Calculations on Y3Co2Zn [P4/mmm] with MACE-MPA-0 (machine-learned potential) yield a bulk modulus of 78 GPa. With PBEsol, we obtain for NbMo7 [Cmmm] a bulk modulus of 268 GPa. Calculations on CsAuH2 [R-3m] with PBEsol (remark: doubtful: it relaxed to a cell whose proportions differ from the given one's by over 8%) yield a bulk modulus of 8 GPa. Calculations on Cr5Pt [Cmmm] with r²SCAN (remark: doubtful) yield a bulk modulus of 129 GPa. Calculations on Rb2NaLiS2 [P-4m2] with PBEsol yield a bulk modulus of 26 GPa. With PET-MAD-S 1.6 (machine-learned potential), we obtain for RhPtZnGa [Pmmm] a bulk modulus of 177 GPa. With PBEsol, we obtain for Co3Al2Ge [Cmmm] a bulk modulus of 196 GPa. With PBEsol, we obtain for Sc3AgAl3Ge2 [P-62m] a bulk modulus of 98 GPa.